{"compound": "Hf3Ga3Al2", "space_group": "Cmcm", "method": "DFT (r2SCAN)", "Fermi-level DOS projected onto Hf 5d orbitals (per eV per Hf atom)": 0.56, "Fermi-level DOS projected onto Ga 4s orbitals (per eV per Ga atom)": 0.015, "Fermi-level DOS projected onto Ga 4p orbitals (per eV per Ga atom)": 0.15, "Fermi-level DOS projected onto Al 3p orbitals (per eV per Al atom)": 0.077}
{"compound": "BaCuGaIr", "space_group": "R3m", "method": "DFT (r2SCAN)", "Fermi-level DOS projected onto Ba 5d orbitals (per eV per Ba atom)": 0.40, "Fermi-level DOS projected onto Ir 5d orbitals (per eV per Ir atom)": 0.65, "Fermi-level DOS projected onto Cu 3d orbitals (per eV per Cu atom)": 0.14, "Fermi-level DOS projected onto Ga 4s orbitals (per eV per Ga atom)": 0.053, "Fermi-level DOS projected onto Ga 4p orbitals (per eV per Ga atom)": 0.56}
{"compound": "Ag5Ga2Zn5", "space_group": "C2/m", "method": "DFT (r2SCAN)", "Fermi-level DOS projected onto Ag 4d orbitals (per eV per Ag atom)": 0.042, "Fermi-level DOS projected onto Zn 3d orbitals (per eV per Zn atom)": 0.006, "Fermi-level DOS projected onto Ga 4s orbitals (per eV per Ga atom)": 0.094, "Fermi-level DOS projected onto Ga 4p orbitals (per eV per Ga atom)": 0.42}
{"compound": "Ag2PdZn4", "space_group": "P2/m", "method": "DFT (r2SCAN)", "Fermi-level DOS projected onto Pd 4d orbitals (per eV per Pd atom)": 0.18, "Fermi-level DOS projected onto Ag 4d orbitals (per eV per Ag atom)": 0.048, "Fermi-level DOS projected onto Zn 3d orbitals (per eV per Zn atom)": 0.007}
{"compound": "Ge5TiU3", "space_group": "P6_3/mcm", "method": "DFT (r2SCAN)", "Fermi-level DOS projected onto U 6d orbitals (per eV per U atom)": 0.23, "Fermi-level DOS projected onto U 5f orbitals (per eV per U atom)": 1.74, "Fermi-level DOS projected onto Ti 3d orbitals (per eV per Ti atom)": 0.73, "Fermi-level DOS projected onto Ge 4s orbitals (per eV per Ge atom)": 0.012, "Fermi-level DOS projected onto Ge 4p orbitals (per eV per Ge atom)": 0.21}
{"compound": "Ca3Ni4Sn4", "space_group": "I-43m", "method": "DFT (r2SCAN)", "Fermi-level DOS projected onto Ca 3d orbitals (per eV per Ca atom)": 0.33, "Fermi-level DOS projected onto Ni 3d orbitals (per eV per Ni atom)": 0.87, "Fermi-level DOS projected onto Sn 5s orbitals (per eV per Sn atom)": 0.025, "Fermi-level DOS projected onto Sn 5p orbitals (per eV per Sn atom)": 0.47}
{"compound": "Ce2Ge5Ru3", "space_group": "Ibam", "method": "DFT (r2SCAN)", "Fermi-level DOS projected onto Ce 5d orbitals (per eV per Ce atom)": 0.23, "Fermi-level DOS projected onto Ce 4f orbitals (per eV per Ce atom)": 1.62, "Fermi-level DOS projected onto Ru 4d orbitals (per eV per Ru atom)": 0.43, "Fermi-level DOS projected onto Ge 4s orbitals (per eV per Ge atom)": 0.013, "Fermi-level DOS projected onto Ge 4p orbitals (per eV per Ge atom)": 0.17}
{"compound": "ZrCu3", "space_group": "Pmmn", "method": "DFT (r2SCAN)", "Fermi-level DOS projected onto Zr 4d orbitals (per eV per Zr atom)": 1.30, "Fermi-level DOS projected onto Cu 3d orbitals (per eV per Cu atom)": 0.12}
{"compound": "Au5SbSi", "space_group": "P4/mmm", "method": "DFT (r2SCAN)", "Fermi-level DOS projected onto Au 5d orbitals (per eV per Au atom)": 0.073, "Fermi-level DOS projected onto Si 3p orbitals (per eV per Si atom)": 0.30, "Fermi-level DOS projected onto Sb 5s orbitals (per eV per Sb atom)": 0.035, "Fermi-level DOS projected onto Sb 5p orbitals (per eV per Sb atom)": 0.38}
{"compound": "As3GeRh4", "space_group": "Pm", "method": "DFT (r2SCAN)", "Fermi-level DOS projected onto Rh 4d orbitals (per eV per Rh atom)": 0.50, "Fermi-level DOS projected onto Ge 4s orbitals (per eV per Ge atom)": 0.042, "Fermi-level DOS projected onto Ge 4p orbitals (per eV per Ge atom)": 0.14, "Fermi-level DOS projected onto As 4s orbitals (per eV per As atom)": 0.061, "Fermi-level DOS projected onto As 4p orbitals (per eV per As atom)": 0.23}
{"compound": "HfZn2", "space_group": "P63/mmc", "method": "DFT (r2SCAN)", "Fermi-level DOS projected onto Hf 5d orbitals (per eV per Hf atom)": 0.47, "Fermi-level DOS projected onto Zn 3d orbitals (per eV per Zn atom)": 0.010}
{"compound": "AgIrZr4", "space_group": "P4/mmm", "method": "DFT (r2SCAN)", "Fermi-level DOS projected onto Zr 4d orbitals (per eV per Zr atom)": 0.52, "Fermi-level DOS projected onto Ir 5d orbitals (per eV per Ir atom)": 0.77, "Fermi-level DOS projected onto Ag 4d orbitals (per eV per Ag atom)": 0.053}
{"compound": "Sc3Ga2Al", "space_group": "P4/mmm", "method": "DFT (r2SCAN)", "Fermi-level DOS projected onto Sc 3d orbitals (per eV per Sc atom)": 0.58, "Fermi-level DOS projected onto Ga 4s orbitals (per eV per Ga atom)": 0.045, "Fermi-level DOS projected onto Ga 4p orbitals (per eV per Ga atom)": 0.13, "Fermi-level DOS projected onto Al 3p orbitals (per eV per Al atom)": 0.11}
{"compound": "C3Ga3Mo4Zr2", "space_group": "C2/c", "method": "DFT (r2SCAN)", "Fermi-level DOS projected onto Zr 4d orbitals (per eV per Zr atom)": 0.45, "Fermi-level DOS projected onto Mo 4d orbitals (per eV per Mo atom)": 0.92, "Fermi-level DOS projected onto Ga 4s orbitals (per eV per Ga atom)": 0.025, "Fermi-level DOS projected onto Ga 4p orbitals (per eV per Ga atom)": 0.15, "Fermi-level DOS projected onto C 2p orbitals (per eV per C atom)": 0.12}
{"compound": "AlBiPd2", "space_group": "P4/mmm", "method": "DFT (r2SCAN)", "Fermi-level DOS projected onto Pd 4d orbitals (per eV per Pd atom)": 0.19, "Fermi-level DOS projected onto Al 3p orbitals (per eV per Al atom)": 0.37, "Fermi-level DOS projected onto Bi 6s orbitals (per eV per Bi atom)": 0.090, "Fermi-level DOS projected onto Bi 6p orbitals (per eV per Bi atom)": 0.39}
{"compound": "B2CaPd7Sr2", "space_group": "R-3m", "method": "DFT (r2SCAN)", "Fermi-level DOS projected onto Sr 4d orbitals (per eV per Sr atom)": 0.22, "Fermi-level DOS projected onto Ca 3d orbitals (per eV per Ca atom)": 0.077, "Fermi-level DOS projected onto Pd 4d orbitals (per eV per Pd atom)": 0.084, "Fermi-level DOS projected onto B 2p orbitals (per eV per B atom)": 0.25}
{"compound": "Br9Cu2SnTl3", "space_group": "P-3m1", "method": "r²SCAN+rVV10", "Fermi-level DOS projected onto Tl 6s orbitals (per eV per Tl atom)": 0.001, "Fermi-level DOS projected onto Tl 6p orbitals (per eV per Tl atom)": 0.003, "Fermi-level DOS projected onto Cu 3d orbitals (per eV per Cu atom)": 0.76, "Fermi-level DOS projected onto Sn 5s orbitals (per eV per Sn atom)": 0.15, "Fermi-level DOS projected onto Sn 5p orbitals (per eV per Sn atom)": 0.063, "Fermi-level DOS projected onto Br 4p orbitals (per eV per Br atom)": 0.16}
{"compound": "AgHfNi4", "space_group": "F-43m", "method": "DFT (r2SCAN)", "Fermi-level DOS projected onto Hf 5d orbitals (per eV per Hf atom)": 0.25, "Fermi-level DOS projected onto Ni 3d orbitals (per eV per Ni atom)": 0.76, "Fermi-level DOS projected onto Ag 4d orbitals (per eV per Ag atom)": 0.032}
{"compound": "Mo4Ti4V3", "space_group": "C2/m", "method": "DFT (r2SCAN)", "Fermi-level DOS projected onto Ti 3d orbitals (per eV per Ti atom)": 0.89, "Fermi-level DOS projected onto V 3d orbitals (per eV per V atom)": 0.97, "Fermi-level DOS projected onto Mo 4d orbitals (per eV per Mo atom)": 0.53}
{"compound": "Al5Mn6Ti", "space_group": "Immm", "method": "DFT (r2SCAN)", "Fermi-level DOS projected onto Ti 3d orbitals (per eV per Ti atom)": 0.47, "Fermi-level DOS projected onto Mn 3d orbitals (per eV per Mn atom)": 0.57, "Fermi-level DOS projected onto Al 3p orbitals (per eV per Al atom)": 0.18}
{"compound": "Mg4Pt5Sc", "space_group": "P4/mmm", "method": "DFT (r2SCAN)", "Fermi-level DOS projected onto Sc 3d orbitals (per eV per Sc atom)": 0.35, "Fermi-level DOS projected onto Pt 5d orbitals (per eV per Pt atom)": 0.16}
{"compound": "In3ScZr2", "space_group": "Cmmm", "method": "DFT (r2SCAN)", "Fermi-level DOS projected onto Sc 3d orbitals (per eV per Sc atom)": 0.62, "Fermi-level DOS projected onto Zr 4d orbitals (per eV per Zr atom)": 0.87, "Fermi-level DOS projected onto In 5s orbitals (per eV per In atom)": 0.022, "Fermi-level DOS projected onto In 5p orbitals (per eV per In atom)": 0.18}
{"compound": "Al2La8Si", "space_group": "C2/m", "method": "DFT (r2SCAN)", "Fermi-level DOS projected onto La 5d orbitals (per eV per La atom)": 0.84, "Fermi-level DOS projected onto La 4f orbitals (per eV per La atom)": 0.098, "Fermi-level DOS projected onto Al 3p orbitals (per eV per Al atom)": 0.24, "Fermi-level DOS projected onto Si 3p orbitals (per eV per Si atom)": 0.24}
{"compound": "Ti4VRh3", "space_group": "I4/mmm", "method": "DFT (r2SCAN)", "Fermi-level DOS projected onto Ti 3d orbitals (per eV per Ti atom)": 0.28, "Fermi-level DOS projected onto V 3d orbitals (per eV per V atom)": 0.75, "Fermi-level DOS projected onto Rh 4d orbitals (per eV per Rh atom)": 0.21}
{"compound": "BiIn6Zn", "space_group": "C2/m", "method": "DFT (r2SCAN)", "Fermi-level DOS projected onto Zn 3d orbitals (per eV per Zn atom)": 0.007, "Fermi-level DOS projected onto In 5s orbitals (per eV per In atom)": 0.11, "Fermi-level DOS projected onto In 5p orbitals (per eV per In atom)": 0.31, "Fermi-level DOS projected onto Bi 6s orbitals (per eV per Bi atom)": 0.041, "Fermi-level DOS projected onto Bi 6p orbitals (per eV per Bi atom)": 0.63}
{"compound": "Sc4Cu3Ga", "space_group": "R-3m", "method": "DFT (r2SCAN)", "Fermi-level DOS projected onto Sc 3d orbitals (per eV per Sc atom)": 0.86, "Fermi-level DOS projected onto Cu 3d orbitals (per eV per Cu atom)": 0.13, "Fermi-level DOS projected onto Ga 4s orbitals (per eV per Ga atom)": 0.017, "Fermi-level DOS projected onto Ga 4p orbitals (per eV per Ga atom)": 0.41}
{"compound": "Al5NbRh2Ti2", "space_group": "P4/mbm", "method": "DFT (r2SCAN)", "Fermi-level DOS projected onto Ti 3d orbitals (per eV per Ti atom)": 0.59, "Fermi-level DOS projected onto Nb 4d orbitals (per eV per Nb atom)": 0.43, "Fermi-level DOS projected onto Rh 4d orbitals (per eV per Rh atom)": 0.18, "Fermi-level DOS projected onto Al 3p orbitals (per eV per Al atom)": 0.11}
{"compound": "AsGePd4", "space_group": "Pnma", "method": "DFT (r2SCAN)", "Fermi-level DOS projected onto Pd 4d orbitals (per eV per Pd atom)": 0.23, "Fermi-level DOS projected onto Ge 4s orbitals (per eV per Ge atom)": 0.048, "Fermi-level DOS projected onto Ge 4p orbitals (per eV per Ge atom)": 0.25, "Fermi-level DOS projected onto As 4s orbitals (per eV per As atom)": 0.11, "Fermi-level DOS projected onto As 4p orbitals (per eV per As atom)": 0.47}
{"compound": "CrMn5Ru2", "space_group": "C2", "method": "DFT (r2SCAN)", "Fermi-level DOS projected onto Cr 3d orbitals (per eV per Cr atom)": 0.56, "Fermi-level DOS projected onto Mn 3d orbitals (per eV per Mn atom)": 0.36, "Fermi-level DOS projected onto Ru 4d orbitals (per eV per Ru atom)": 0.65}
{"compound": "AgBaGe3Sr", "space_group": "Fmmm", "method": "DFT (r2SCAN)", "Fermi-level DOS projected onto Ba 5d orbitals (per eV per Ba atom)": 0.14, "Fermi-level DOS projected onto Sr 4d orbitals (per eV per Sr atom)": 0.19, "Fermi-level DOS projected onto Ag 4d orbitals (per eV per Ag atom)": 0.012, "Fermi-level DOS projected onto Ge 4s orbitals (per eV per Ge atom)": 0.003, "Fermi-level DOS projected onto Ge 4p orbitals (per eV per Ge atom)": 0.13}
{"compound": "Cr2IrPt", "space_group": "Pmm2", "method": "DFT (r2SCAN)", "Fermi-level DOS projected onto Cr 3d orbitals (per eV per Cr atom)": 0.72, "Fermi-level DOS projected onto Ir 5d orbitals (per eV per Ir atom)": 0.46, "Fermi-level DOS projected onto Pt 5d orbitals (per eV per Pt atom)": 0.35}
{"compound": "In2Nb2Ti3", "space_group": "C2/m", "method": "DFT (r2SCAN)", "Fermi-level DOS projected onto Ti 3d orbitals (per eV per Ti atom)": 0.73, "Fermi-level DOS projected onto Nb 4d orbitals (per eV per Nb atom)": 0.56, "Fermi-level DOS projected onto In 5s orbitals (per eV per In atom)": 0.017, "Fermi-level DOS projected onto In 5p orbitals (per eV per In atom)": 0.23}